DFT results

| crystal | case | functional | remark | mean electron affinity χ of the two faces, referenced to the bulk conduction band minimum [eV] |
|---|---|---|---|---|
| vacuum-separated ZrO₂ (010) slab containing 6 cation planes and constructed from the non-centrosymmetric orthorhombic structure (space group Pca2_1) | polar axis: c, adsorbed HF: 2 per face, cell area: 27 Å² | HSE06 on r2SCAN+rVV10 geometries | not checked against measurements; sensitive to the arrangement of H; the k-mesh can miss a band edge | 3.26 |